[r2SCAN meta-GGA] Cd2Ca2AsS2Cl in Imm2, in the unit cell of Ca2Mg2AsS2Cl (remark: doubtful): mean electronic relative permittivity = 6.926, long-wavelength refractive index (mean over directions) = 2.632
[DFT (PBEsol)] RbCdBiF6 in P312, on the lattice of RbHgBiF6: mean electronic relative permittivity = 2.298, long-wavelength refractive index (mean over directions) = 1.516, birefringence (extraordinary less ordinary index) = -0.133
[DFT (PBEsol)] AlB4N3P2 in Imm2 (remark: doubtful): mean electronic relative permittivity = 7.850, mean lattice thermal conductivity at 300 K = 9.049 W/(m K), mean lattice thermal conductivity at 300 K with a single isotope of each element = 9.147 W/(m K), long-wavelength refractive index (mean over directions) = 2.802
[r2SCAN meta-GGA] BiBa2K2Sb in P-4m2, 1:1 superlattice: mean electronic relative permittivity = 5.787, long-wavelength refractive index (mean over directions) = 2.406